Simulation summary

r2SCAN gives Ag2In2Se3S (C2) a formation enthalpy of -0.5 eV atom⁻¹.

optPBE-vdW predicts that hexagonal BaKAs (No. 194) has a formation enthalpy of -0.9 eV atom⁻¹.

r2SCAN gives orthorhombic Pt2YLa (No. 38) a formation enthalpy of -1.3 eV atom⁻¹.

r2SCAN gives rhombohedral lead metastannate (No. 148) a formation enthalpy of -1.6 eV atom⁻¹.

MACE-MPA-0 (machine-learned potential) predicts that Mg3Nd (Fm-3m) has a formation enthalpy of -0.1 eV atom⁻¹.

r2SCAN predicts that ScPdNiIn (F-43m) has a formation enthalpy of -0.7 eV atom⁻¹.

PBEsol predicts that rhombohedral Al2B3P4N (No. 160) has a formation enthalpy of 0.0 eV atom⁻¹.

r2SCAN gives rhombohedral TaTi2ZrN4 (No. 160) a formation enthalpy of -1.7 eV atom⁻¹.